Computed values

ordered Na₀.₅Li₀.₅BeAs (P3̄m1, No. 164) by PET-OMAD-S (machine-learned potential) → elastic stiffness constant C44 20.68 GPa, Poisson's ratio from the Hill-averaged bulk and shear moduli 0.203, longitudinal wave velocity of the polycrystalline aggregate 5.509 km/s, shear sound speed (polycrystalline) 3.364 km/s, θD from elastic constants 432.7 K
SrMgCu2As2 (P-3m1) by GGA-PBEsol → elastic stiffness constant C44 31.69 GPa, Poisson's ratio from the Hill-averaged bulk and shear moduli 0.280, longitudinal wave velocity of the polycrystalline aggregate 4.545 km/s, shear sound speed (polycrystalline) 2.511 km/s, θD from elastic constants 314.4 K
RbK₂Ag₃Sb₂ (R3̄m, No. 166) by GGA-PBEsol → elastic stiffness constant C44 13.69 GPa, highest Γ-point phonon frequency of the simulation cell 206.0 1/cm, energy relative to the composition-weighted average of K₃Ag₃Sb₂ and Rb₃Ag₃Sb₂ in their R3̄m forms -12.24 meV per atom, Poisson's ratio from the Hill-averaged bulk and shear moduli 0.270, longitudinal wave velocity of the polycrystalline aggregate 2.759 km/s, shear sound speed (polycrystalline) 1.550 km/s
BaMg₂AgGa (I4mm, No. 107) by PET-MAD-S 1.6 (machine-learned potential) → elastic stiffness constant C44 22.95 GPa, Poisson's ratio from the Hill-averaged bulk and shear moduli 0.319, longitudinal wave velocity of the polycrystalline aggregate 3.708 km/s, shear sound speed (polycrystalline) 1.912 km/s, θD from elastic constants 215.0 K
In₃Al₂NP₄ (R3m, No. 160) by PET-OMAD-S (machine-learned potential) → elastic stiffness constant C44 26.54 GPa, Poisson's ratio from the Hill-averaged bulk and shear moduli 0.314, empirically estimated Vickers hardness 5.060 GPa, longitudinal wave velocity of the polycrystalline aggregate 5.417 km/s, shear sound speed (polycrystalline) 2.823 km/s, θD from elastic constants 339.9 K
TaIrSi (F4̄3m, No. 216) by GGA-PBEsol → elastic stiffness constant C44 110.5 GPa, Poisson's ratio from the Hill-averaged bulk and shear moduli 0.327, longitudinal wave velocity of the polycrystalline aggregate 5.171 km/s, shear sound speed (polycrystalline) 2.624 km/s, θD from elastic constants 339.9 K
ordered Cs₂Te₀.₅Se₀.₅ (P4/mmm, No. 123) by PET-OMAD-S (machine-learned potential) → elastic stiffness constant C44 3.47 GPa, Poisson's ratio from the Hill-averaged bulk and shear moduli 0.351, longitudinal wave velocity of the polycrystalline aggregate 2.110 km/s, shear sound speed (polycrystalline) 1.011 km/s, θD from elastic constants 90.87 K
CaInGeH (P3m1, No. 156) by SevenNet-0 (machine-learned potential) → elastic stiffness constant C44 13.40 GPa, Poisson's ratio from the Hill-averaged bulk and shear moduli 0.364, longitudinal wave velocity of the polycrystalline aggregate 3.394 km/s, shear sound speed (polycrystalline) 1.569 km/s, θD from elastic constants 192.7 K
Ta8Co3C (P422) by MACE-MPA-0 (machine-learned potential) → elastic stiffness constant C44 68.91 GPa, Poisson's ratio from the Hill-averaged bulk and shear moduli 0.368, longitudinal wave velocity of the polycrystalline aggregate 4.698 km/s, shear sound speed (polycrystalline) 2.148 km/s, θD from elastic constants 292.4 K
Ta2NbMo3 (P4/mmm) by PET-OMat-S (machine-learned potential) → elastic stiffness constant C44 41.39 GPa, Poisson's ratio from the Hill-averaged bulk and shear moduli 0.378, longitudinal wave velocity of the polycrystalline aggregate 4.929 km/s, shear sound speed (polycrystalline) 2.185 km/s, θD from elastic constants 286.3 K
Al3PAs2 (P3m1) by SevenNet-l3i5 (machine-learned potential) → elastic stiffness constant C44 27.83 GPa, Poisson's ratio from the Hill-averaged bulk and shear moduli 0.298, empirically estimated Vickers hardness 5.031 GPa, longitudinal wave velocity of the polycrystalline aggregate 6.000 km/s, shear sound speed (polycrystalline) 3.219 km/s, θD from elastic constants 378.9 K
HgZn4SeTe4 (R3m) by GGA-PBEsol → elastic stiffness constant C44 18.98 GPa, Poisson's ratio from the Hill-averaged bulk and shear moduli 0.314, longitudinal wave velocity of the polycrystalline aggregate 3.534 km/s, shear sound speed (polycrystalline) 1.841 km/s, θD from elastic constants 202.0 K